Simulation summary

Calculations on a neutral sulfur self-interstitial (S_i) in trigonal SnGeSSe3 in P3m1, trigonal (24-atom cell) with PBE+D3(BJ) yield a calculated energy separation between the highest filled and lowest empty states of 0.000 eV.

With GFN1-xTB (tight binding), we obtain for neutral carbon on the silicon site (CSi) (next to 2 C) in monoclinic Si5CGe4 in Cm, monoclinic (30-atom cell) a calculated energy separation between the highest filled and lowest empty states of 0.000 eV.

Calculations on neutral ruthenium on the iridium site (RuIr) in tetragonal TiRuIrAl in P4mm, tetragonal (32-atom cell) with PW91 yield a calculated energy separation between the highest filled and lowest empty states of 0.000 eV.

With HSE06@PBE, we obtain for a neutral Sn vacancy in ilmenite CdSnO3 in R-3 (30-atom cell) a calculated energy separation between the highest filled and lowest empty states of 0.346 eV, a total magnetization of the cell of 4 μB and a largest atomic spin magnetic moment of 0.470 μB.

With PBE, we obtain for Sb substituting for Si (site 2 of 4) in SnSi2Ge3 in P3m1 (1 in 12) a calculated energy separation between the highest filled and lowest empty states of 0.000 eV.

With LDA, we obtain for monoclinic ordered Ge0.5625Si0.4375 in Pm, monoclinic a calculated energy separation between the highest filled and lowest empty states of 0.136 eV.

Calculations on a neutral Se vacancy (site 3 of 3) in Sb4Te3Se3 in P1 (30-atom cell) with vdW-DF-C09 yield a calculated energy separation between the highest filled and lowest empty states of 0.000 eV.

Calculations on Te substituting for As (site 6 of 6) in In3Ga2AlAs6 in P3m1 (1 in 18) with PBEsol yield a calculated energy separation between the highest filled and lowest empty states of 0.000 eV.

With rev-vdW-DF2, we obtain for a neutral Sn-on-Bi antisite in SnBiSbTe4 in R3m (28-atom cell) a calculated energy separation between the highest filled and lowest empty states of 0.000 eV.

With rSCAN, we obtain for orthorhombic VFe2Al in Immm, orthorhombic (under +2% of biaxial strain in the (110) plane) a calculated energy separation between the highest filled and lowest empty states of 0.069 eV.

With optB88-vdW, we obtain for a neutral germanium-site vacancy (VGe) (next to 2 Ge and 2 Si) in monoclinic Ge5Si in Cm, monoclinic (30-atom cell) a calculated energy separation between the highest filled and lowest empty states of 0.000 eV.

With B3LYP, we obtain for a neutral boron-site vacancy (VB) in rhombohedral BaB6 in R-3m, rhombohedral (under +3% of biaxial strain in the (111) plane, 28-atom cell) a calculated energy separation between the highest filled and lowest empty states of 0.000 eV.